- Zn₃Cs₂S₄ (space group No. 72): r2SCAN+rVV10 and r2SCAN strongest infrared line wavenumber 200 cm-1, IIR of the strongest band 465 km/mol, total infrared intensity 2144 km/mol, highest longitudinal-optic (LO) polar mode frequency 330 cm-1
- CoN₂H₆Cl₂ (space group No. 12): r2SCAN+U+rVV10 and HSE06 strongest infrared line wavenumber 1254 cm-1, IIR of the strongest band 572 km/mol, total infrared intensity 2952 km/mol, highest longitudinal-optic (LO) polar mode frequency 3524 cm-1
- CuAu-type GaInP₂: DFT (r2SCAN) strongest infrared line wavenumber 320 cm-1, IIR of the strongest band 827 km/mol, total infrared intensity 1470 km/mol, highest longitudinal-optic (LO) polar mode frequency 368 cm-1 [observed: Ga0.5In0.5P (R3m): zone-centre LO phonon = 380 cm⁻¹ (film, GaP-like LO mode, spontaneously ordered alloy, approximate, Raman scattering)]
- ZnCaSrF₆ (space group No. 163): DFT (r2SCAN) strongest infrared line wavenumber 325 cm-1, IIR of the strongest band 1108 km/mol, total infrared intensity 2095 km/mol, highest longitudinal-optic (LO) polar mode frequency 471 cm-1
- InGdBa₃S₆ (space group No. 167): r2SCAN+rVV10 and HSE06 strongest infrared line wavenumber 178 cm-1, IIR of the strongest band 1516 km/mol, total infrared intensity 4648 km/mol, highest longitudinal-optic (LO) polar mode frequency 306 cm-1
- GaSrAsO (space group No. 186): DFT (r2SCAN) strongest infrared line wavenumber 324 cm-1, IIR of the strongest band 778 km/mol, total infrared intensity 2004 km/mol, highest longitudinal-optic (LO) polar mode frequency 644 cm-1
- sodium thiocarbonate (space group No. 15): DFT (r2SCAN) strongest infrared line wavenumber 897 cm-1, IIR of the strongest band 730 km/mol, total infrared intensity 1864 km/mol, highest longitudinal-optic (LO) polar mode frequency 936 cm-1
- ZnNi4O5 (space group Immm): r2SCAN+U and HSE06 strongest infrared line wavenumber 360 cm-1, IIR of the strongest band 1871 km/mol, total infrared intensity 5717 km/mol, highest longitudinal-optic (LO) polar mode frequency 588 cm-1
- CuLa₄O₇ (space group No. 12): r2SCAN and HSE06 strongest infrared line wavenumber 277 cm-1, IIR of the strongest band 2727 km/mol, total infrared intensity 10539 km/mol, highest longitudinal-optic (LO) polar mode frequency 605 cm-1
- GdTlTe₂ (space group No. 166): r2SCAN+rVV10 and PBEsol strongest infrared line wavenumber 107 cm-1, IIR of the strongest band 509 km/mol, total infrared intensity 750 km/mol, highest longitudinal-optic (LO) polar mode frequency 156 cm-1
- Y₃KF₁₀ (space group No. 225): DFT (r2SCAN) strongest infrared line wavenumber 296 cm-1, IIR of the strongest band 980 km/mol, total infrared intensity 4157 km/mol, highest longitudinal-optic (LO) polar mode frequency 556 cm-1
- Al₈BeMg₃O₁₆ (space group No. 186): DFT (r2SCAN) strongest infrared line wavenumber 489 cm-1, IIR of the strongest band 7145 km/mol, total infrared intensity 20179 km/mol, highest longitudinal-optic (LO) polar mode frequency 986 cm-1
- Ca₂BaSe₃ (space group No. 164): r2SCAN+rVV10 and r2SCAN strongest infrared line wavenumber 168 cm-1, IIR of the strongest band 962 km/mol, total infrared intensity 1602 km/mol, highest longitudinal-optic (LO) polar mode frequency 249 cm-1
- Ge₂O₇S (space group No. 31): r2SCAN+rVV10 and r2SCAN strongest infrared line wavenumber 850 cm-1, IIR of the strongest band 991 km/mol, total infrared intensity 5394 km/mol, highest longitudinal-optic (LO) polar mode frequency 1437 cm-1
- barium ruthenate (space group No. 156): r2SCAN and PBEsol+U strongest infrared line wavenumber 366 cm-1, IIR of the strongest band 4242 km/mol, total infrared intensity 5649 km/mol, highest longitudinal-optic (LO) polar mode frequency 669 cm-1
- BeAl2SiN4 (space group I-42m): DFT (r2SCAN) strongest infrared line wavenumber 727 cm-1, IIR of the strongest band 3237 km/mol, total infrared intensity 8733 km/mol, highest longitudinal-optic (LO) polar mode frequency 1013 cm-1
- Al₁₁O₁₅N (space group No. 1): DFT (r2SCAN) strongest infrared line wavenumber 510 cm-1, IIR of the strongest band 1410 km/mol, total infrared intensity 21783 km/mol, highest longitudinal-optic (LO) polar mode frequency 981 cm-1
- Al₂GeO₄ (space group No. 40): DFT (r2SCAN) strongest infrared line wavenumber 606 cm-1, IIR of the strongest band 764 km/mol, total infrared intensity 5046 km/mol, highest longitudinal-optic (LO) polar mode frequency 1088 cm-1
- SmBi2O4Cl (space group P4/mmm): DFT (r2SCAN) strongest infrared line wavenumber 275 cm-1, IIR of the strongest band 4471 km/mol, total infrared intensity 7009 km/mol, highest longitudinal-optic (LO) polar mode frequency 534 cm-1
- MoTeO₆ (space group No. 148): DFT (r2SCAN) strongest infrared line wavenumber 674 cm-1, IIR of the strongest band 5597 km/mol, total infrared intensity 17511 km/mol, highest longitudinal-optic (LO) polar mode frequency 896 cm-1
- sodium fluoroberyllate (space group No. 14): DFT (r2SCAN) strongest infrared line wavenumber 775 cm-1, IIR of the strongest band 393 km/mol, total infrared intensity 1750 km/mol, highest longitudinal-optic (LO) polar mode frequency 948 cm-1
- BaBe₂B₂O₆ (space group No. 70): DFT (r2SCAN) strongest infrared line wavenumber 1275 cm-1, IIR of the strongest band 2255 km/mol, total infrared intensity 9128 km/mol, highest longitudinal-optic (LO) polar mode frequency 1459 cm-1
- BaCoP2O7 (space group P-1): r2SCAN+U and HSE06 strongest infrared line wavenumber 1057 cm-1, IIR of the strongest band 1273 km/mol, total infrared intensity 7022 km/mol, highest longitudinal-optic (LO) polar mode frequency 1260 cm-1
- nickel antimonate (space group No. 136): r2SCAN+U and HSE06 strongest infrared line wavenumber 658 cm-1, IIR of the strongest band 1951 km/mol, total infrared intensity 6295 km/mol, highest longitudinal-optic (LO) polar mode frequency 792 cm-1